Calculated properties

Within GGA-PBEsol, perovskite SrZrO3 with 1 Sr replaced by Zn in a supercell of 8 formula units (stress-free cell, Pm, pseudocubic setting with a ≤ b ≤ c) (remark: the same calculation in PBEsol on the r2SCAN+rVV10 structure missed its lab check) is found to have an optical dielectric constant along the a axis of 4.76, an ε∞ along b of 4.66 and a cc component of the high-frequency dielectric tensor ε∞ of 4.64.

gaseous SnCl2 (name: tin dichloride) was studied in G0W0@ωB97X-D3(BJ)//ωB97X-D3(BJ) (remark: not checked against measurements), where its ionisation energy of occupied level 2, counted from the highest, degenerate levels grouped equals 11.3 eV, its ionisation energy of occupied level 3, counted from the highest, degenerate levels grouped equals 11.6 eV, its ionisation energy of occupied level 4, counted from the highest, degenerate levels grouped equals 12.2 eV, its ionisation energy of occupied level 5, counted from the highest, degenerate levels grouped equals 13.0 eV, its ionisation energy of occupied level 6, counted from the highest, degenerate levels grouped equals 16.0 eV and its ionisation energy of occupied level 7, counted from the highest, degenerate levels grouped equals 24.3 eV.

Within HISS + transition-state theory with a kT/h prefactor, a Si dangling bond (Si_2O≡Si•) near the interface of the HfO2/SiO2 stack with Si(001) (model 2) (0.5 Å into the Si from interface 4, the lower (001) face of Si against SiO2, total charge -1, reaction: Si-H → H in one of that atom's back bonds) (remark: one path at one site in one model; a carrier stays in the bands, so the reacting atoms have another charge; the same calculation in HSE06 missed its lab check) is found to have a lg(kf/s⁻¹), ZPE-corrected, at 125 °C of -15.1 and a lg(kf/s⁻¹), ZPE-corrected, at 400 °C of -3.4.

An ordered monolayer of the phosphonic acid C12H27O3P (R-PO(OH)2 → RPO3H* + H*, R = dodecyl, H* on a surface anion) on clean monoclinic ZrO2(001) was studied in r²SCAN+rVV10 on rev-vdW-DF2 geometries (remark: not checked against measurements; the surface may rebuild to a lower form; a small difference, which magnifies errors; at one density or more, includes a rearrangement of the surface; at one density or more, protons moved, so the layer isn't quite the equation's product), where its grafting energy per additional molecule between grafting densities of 2.48 and 3.73 nm⁻² (negative = favourable) equals -3.8 eV.

Sc,W-codoped polar orthorhombic ZrO2 (Pca2₁) with 6.25% Sc and 3.12% W on the cation sites (zero stress, one Zr29Sc2WO64 special quasirandom structure (SQS)) was studied in DFT-LDA (remark: not checked against measurements), where its bulk modulus (Voigt–Reuss–Hill average) equals 217 GPa and its Hill average of the shear modulus, μH equals 108 GPa.

Within r²SCAN, the S–S complex (S_{N}–S_{N}) in 2H-aluminium nitride (charge-state-specific ground-state geometry) (remark: not checked against measurements) is found to have a relaxation volume of the defect with charge 0 of 28.7 Å³, a slope of the defect formation energy versus biaxial strain in the (001) plane (tensile positive) for charge state 0 of -468 meV/%, a minimum ∂E_form/∂ε over orientations, uniaxial tension along [100] with lateral relaxation, charge state 0 of -204 meV/% and a strain sensitivity of the defect formation energy under [100] uniaxial tensile stress, signed maximum over orientations (q = 0) of -136 meV/%.

Within RPBE on r²SCAN geometries, a recoiling N atom in Si2N2O (sinoite structure, axes c < b < a, bonded to 3 Si, 200-atom cell at 0 K, kicked along [0.71 -0.33 1], 32° from pointing at a bonded neighbour, on a line that passes 0.9 Å from the Si atom 1.4 Å ahead, one trajectory after a recoil of 29.7 eV) (remark: not checked against measurements) is found to have an E_stored (relaxed defect configuration) of 9.10 eV.

Within r²SCAN, S-doped InN (P63mc, 1.39% of N sites substituted, 4.5×10²⁰ cm⁻³) (regularly spaced neutral dopants, constrained to the pristine r2SCAN cell, no SO coupling) (remark: the same calculation in HSE06 missed its lab check) is found to have a Fermi level position with respect to the valence band edge (EF − Ev) of 1.331 eV, an increase in the optical gap ΔEg,opt of 1.367 eV, an electron optical mass of 0.334 mₑ and an unscreened plasma energy ħω_p of 1.36 eV.

the aqueous conversion of [Cr(C2H7NO)(C2H8NO)(OH)(H2O)2]³⁺ (octahedral, quartet, ligand bound by 2 alcohol OH and 1 amine N, protonated at amine N and coordinated alcohol O ×2) to [Cr(C2H7NO)2(H2O)4]³⁺ (octahedral, quartet, ligand bound by 2 amine N, protonated at alcohol O ×2) (balanced by liquid water; ligand, in any protonation state: ethanolamine) was studied in ωB97M-V/SMD//B3LYP-D4 with no outer waters (remark: not checked against measurements), where its ΔG⦵ at 25 °C equals 26.6 kJ/mol.

Within r²SCAN on PBEsol geometries, randomly located nickel vacancy defects (V_Ni) in trinickel aluminide (Pm-3m, no. 221) (defect concentration 8% on the Ni sublattice, 5.8 per 100 sites overall, FM starting configuration) (remark: any ferromagnetism of this host is weak, and may not be real; this functional tends to overestimate metals' moments) is found to have a density of states at the Fermi level of 0.61 states/(eV atom).

Within r²SCAN+rVV10//rev-vdW-DF2, the reaction Ni(PF3)4* → Ni(PF3)3* + PF3* on Al/Ni-terminated NiAl(110) precovered with 4.9 C2H5 per nm² (1.64 nm² cell) (remark: the same calculation in rev-vdW-DF2 missed its lab check on clean surfaces' barriers; no saddle was found on the path) is found to have a barrier along the proposed path, relative to the adsorbed reactant of 1.69 eV, an E_max of the proposed path vs. gas-phase reactant of 1.13 eV and a difference in the proposed energy profile's maximum, precovered minus clean surface, with the gas phase as energy zero of 0.13 eV.

Within PBEsol on HSE06 geometries, the Y–Ge complex (Y_{La}–Ge_{La}) in hexagonal lanthanum sesquioxide (charge 0, spin 1/2, about Cs symmetry, nucleus: Ge with 4 O at 1.88 to 1.93 Å, part of the defect and with the most spin) (remark: this charge is never the stable one) is found to have a CQ(⁷³Ge) of 17.4 MHz and a ∫(ρ↑ − ρ↓) dV over the atom's Voronoi cell of 0.394 electrons.